Q: What does r²SCAN give for intragranular diffusion of Re in bulk Rh (remark: this method missed its lab check)?
A: The substitutional Re energy relative to the most stable Re site there is 0.00 eV.